Simulation summary

AlSnTe3 (space group P-31m), under biaxial strain of -1% in the (0001) plane by rVV10 (remark: without LO-TO splitting) → highest zone-center phonon 257 cm-1
SrCoO2 (space group P3121) by r2SCAN+rVV10 → magnetic moment 0.75 μB/atom
ordered Cd0.5Zn0.5Te (space group P-4m2) by MACE-MPA-0 (machine-learned potential) (remark: without LO-TO splitting) → highest zone-center phonon 170 cm-1
In3PAs2 (space group Cmc21) by PET-OMat-S (machine-learned potential) → bulk modulus 51 GPa
YGaN2 (space group P2/m) by DFT-HSE06 → bulk modulus 178 GPa
ZrGe2O6 (space group P-31m) by WC (remark: doubtful: it includes the strain energy of another functional's geometry) → formation energy -2.27 eV/atom
AgLi4NBr2 (space group R-3m) by DFT-HSE06 → elastic Debye temperature 269.5 K
CaZrGa (space group P4/nmm) by PET-MAD-S 1.6 (machine-learned potential) → formation energy -0.42 eV/atom
Mg5ZnO6 (space group P-3m1), under 5 GPa by DFT-r2SCAN → mean lattice thermal conductivity at 300 K 20.64 W/(m K), lattice thermal conductivity across the c axis at 300 K 25.00 W/(m K), lattice thermal conductivity along the c axis at 300 K 11.90 W/(m K), mean lattice thermal conductivity at 300 K with a single isotope of each element 22.24 W/(m K)
RbTaF3 (space group Pm-3m), -0.75% biaxial strain in the (001) plane by DFT-PBEsol → density of states within about 0.2 eV of the Fermi level 1.066 states/eV per atom, energy relative to the unstrained cell 0.638 meV/atom, mean in-plane stress, positive in tension -0.997 GPa
orthorhombic Ag3Sn, +0.75% uniaxial deformation along [010] by DFT-HSE06 (remark: without LO-TO splitting) → highest zone-center phonon 155 cm-1
Ba2IrBiO6 (space group P-1) by DFT-HSE06 → magnetic moment 0.20 μB/atom